First-principles data

At the PBEsol level, Nb8CuNi3 [C2/m] (remark: without LO-TO splitting) shows a highest-frequency Γ mode without LO–TO splitting of 261 cm-1.
At the PET-MAD-S 1.6 (machine-learned potential) level, ZrRh6Au2 [Immm] (remark: without LO-TO splitting) shows a highest-frequency Γ mode without LO–TO splitting of 230 cm-1.
According to r2SCAN, Ni6Al5Si [Cmmm] (remark: without LO-TO splitting) has a highest-frequency Γ mode without LO–TO splitting of 378 cm-1.
At the MACE-MPA-0+D3(BJ) (machine-learned potential) level, BiInOS2 [P4/nmm] (remark: without LO-TO splitting) shows a highest-frequency Γ mode without LO–TO splitting of 497 cm-1.